Calculated properties

With DFT-r2SCAN, we obtain for hexagonal AlInPt<sub>2</sub>Mg<sub>4</sub> (P-6m2) an electron occupation of the 5d subshell per platinum atom of 9.2, a centre of gravity of the occupied Pt 5d states with respect to the Fermi energy of -3.62 eV, an electron occupation of the 5s subshell per indium atom of 1.4, a centre of gravity of the occupied In 5s states with respect to the Fermi energy of -6.07 eV, an electron occupation of the 5p subshell per indium atom of 3.0 and a centre of gravity of the occupied In 5p states with respect to the Fermi energy of -3.00 eV.

Calculations on monoclinic IrPt<sub>2</sub>S<sub>6</sub> (C2/m) with r2SCAN+rVV10 yield a d<sub>NN</sub>(Ir–S) of 2.36 Å and a d<sub>NN</sub>(Pt–S) of 2.38 Å.

With DFT-r2SCAN, we obtain for SmPS4 (I41/acd) (remark: 4f levels left out) a calculated bandgap of 2.62 eV.

Calculations on hexagonal GaTiZr (P6<sub>3</sub>/mmc) with DFT-r2SCAN yield an abs. cross section per particle volume (small sphere in water, 400–700 nm) of 14 μm²/μm³ and an abs. cross section per particle volume (small sphere in water, 700–1350 nm) of 4.7 μm²/μm³.

Calculations on tetragonal Pd<sub>9</sub>Ta<sub>2</sub>Zr (I4/mmm) with DFT-r2SCAN yield an unscreened free-carrier plasma energy ħω_p of 4.24 eV, a minimum Drude plasma frequency over polarization directions of 3.14 eV, a lowest plasmon energy of 9.85 eV, a fraction of incident sunlight absorbed by an opaque specimen of 48 %, a daylight transmittance of a 10 nm film of 17 % and a hyperbolic spectral bandwidth Δ(ħω) of 0.00 eV.

With DFT-r2SCAN, we obtain for CsCl-type CdEr an interband imaginary permittivity ε″ at 0.5 eV of 4.3, an interband imaginary permittivity ε″ at 0.75 eV of 3.9, an interband imaginary permittivity ε″ at 1 eV of 15, an interband imaginary permittivity ε″ at 1.25 eV of 23, an interband imaginary permittivity ε″ at 1.5 eV of 22 and an interband imaginary permittivity ε″ at 2 eV of 16.

Calculations on Ga2PaBr6 (R-3) with r2SCAN+rVV10 yield an electric field gradient V<sub>zz</sub> at Ga of 0.51 ×10²¹ V/m², an EFG asymmetry (Ga) of 0.00, a modulus of the gallium nuclear quadrupole coupling e²Qq/h of 2.11 MHz, a highest ν<sub>NQR</sub>(Ga) of 1.06 MHz, an electric field gradient V<sub>zz</sub> at Br of -4.13 ×10²¹ V/m² and an EFG asymmetry (Br) of 0.84.

With DFT-r2SCAN, we obtain for AgIn(HPO4)2 (P21/c) an energy above hull (E<sub>hull</sub>) of 0.0 meV per atom, a cohesion energy of 4.65 eV atom⁻¹ and a mass per unit volume of 4.29 g cm⁻³.

Calculations on tetragonal Sm<sub>4</sub>Si<sub>2</sub>O<sub>7</sub>Se<sub>3</sub> (I4<sub>1</sub>/amd) with DFT-r2SCAN yield an average electron effective mass of 2.00 m0.

With DFT-r2SCAN, we obtain for orthorhombic InPt<sub>2</sub>Mg<sub>3</sub> (Cmmm) a formation enthalpy of -0.61 eV atom⁻¹.

With DFT-HSE06, we obtain for trigonal RuRhSrO<sub>6</sub> (P312) a calculated bandgap of 1.11 eV.

Calculations on tetragonal Pt<sub>4</sub>Pd<sub>8</sub>La (I4/mmm) with DFT-r2SCAN yield a DOS at E<sub>F</sub> with SOC of 1.00 per eV per atom.

Calculations on tetragonal AlZnY<sub>6</sub> (I4/mmm) with DFT-r2SCAN yield a net magnetization of 0.00 μ_B/atom.

With DFT-r2SCAN, we obtain for monoclinic RhLa<sub>4</sub>Si (C2/c) an interband imaginary permittivity ε″ at 0.5 eV of 70, an interband imaginary permittivity ε″ at 0.75 eV of 54, an interband imaginary permittivity ε″ at 1 eV of 39, an interband imaginary permittivity ε″ at 1.25 eV of 27, an interband imaginary permittivity ε″ at 1.5 eV of 25 and an interband imaginary permittivity ε″ at 2 eV of 21.

With DFT-r2SCAN, we obtain for KLi2PbF8 (P-1) a modulus of the lithium nuclear quadrupole coupling e²Qq/h of 0.161 MHz, a highest ν<sub>NQR</sub>(Li) of 0.081 MHz, an electric field gradient V<sub>zz</sub> at Pb of -8.91 ×10²¹ V/m² and an EFG asymmetry (Pb) of 0.66.

Calculations on rhombohedral Pt<sub>4</sub>U<sub>3</sub> (R-3) with DFT-r2SCAN yield an absolute local spin moment on U including SOC of 1.98 μB and a net spin moment with SOC of 6.97 μB per formula unit.

With r2SCAN+rVV10, we obtain for trigonal Ce<sub>2</sub>H<sub>2</sub>I<sub>3</sub>Cl (P3m1) a hole effective mass m<sub>h</sub>* in the (001) plane of 47 m0.

Calculations on tetragonal Sn<sub>2</sub>InPd<sub>7</sub> (I4/mmm) with DFT-r2SCAN yield an interband imaginary permittivity ε″ at 0.5 eV of 84, an interband imaginary permittivity ε″ at 0.75 eV of 27, an interband imaginary permittivity ε″ at 1 eV of 23, an interband imaginary permittivity ε″ at 1.25 eV of 24, an interband imaginary permittivity ε″ at 1.5 eV of 24 and an interband imaginary permittivity ε″ at 2 eV of 18.

Calculations on orthorhombic Mn<sub>3</sub>MoW<sub>2</sub>B<sub>4</sub> (Amm2) with DFT-r2SCAN yield a modulus of rigidity of 192 GPa, a Young's modulus of 463 GPa, a Poisson's ratio (μ) of 0.21, a mass per unit volume of 10.9 g cm⁻³, a bulk modulus (K) of 264 GPa and an A<sub>U</sub> of 0.21.

With DFT-r2SCAN, we obtain for monoclinic AuCu<sub>2</sub>Ge<sub>4</sub> (C2/m) an unscreened free-carrier plasma energy ħω_p of 7.60 eV, a minimum Drude plasma frequency over polarization directions of 7.07 eV, a lowest plasmon energy of 16.33 eV, a localised surface plasmon Q factor (−ε<sub>1</sub>/ε<sub>2</sub>) for 633 nm light of 0.71, a fraction of incident sunlight absorbed by an opaque specimen of 22 % and a daylight transmittance of a 10 nm film of 14 %.

With DFT-r2SCAN, we obtain for LaMgRh (Pnma) a density of states at the Fermi level of 0.51 per eV per atom.

Calculations on monoclinic Bi<sub>2</sub>In<sub>8</sub>Au (C2/m) with DFT-r2SCAN yield an ε<sub>1</sub> at 633 nm of -22 and an imaginary part of the dielectric function at 633 nm of 25.

Calculations on monoclinic C<sub>10</sub>H<sub>24</sub>N<sub>2</sub>O<sub>4</sub> (C2/m) with r2SCAN+rVV10 shifted to the HSE06 gap yield a direct absorption onset at α = 1 μm⁻¹ of 6.55 eV, a calculated onset energy in excess of the band gap E<sub>g</sub> of 1.19 eV, a direct absorption onset at α = 10 μm⁻¹ of 6.82 eV, a direct optical absorption coefficient α at λ = 589 nm of 0.00 per μm and an ideal solar cell efficiency η (thickness L = 0.5 μm, direct absorption) of 0.0 %.

Calculations on rhombohedral SrPF<sub>6</sub>Cl (R3m) with DFT-r2SCAN yield a formation enthalpy of -3.07 eV atom⁻¹.